Simulation summary

crystal & space group & functional & D(E) averaged from about 0.2 eV below to about 0.2 eV above E_F [states/eV per atom] & spin polarisation in the vicinity of the Fermi level [%] & largest atomic spin magnetic moment [μB] \\
\hline
CrSn3 & I4/mmm & LDA & 0.521 & 12.60 & 4.291 \\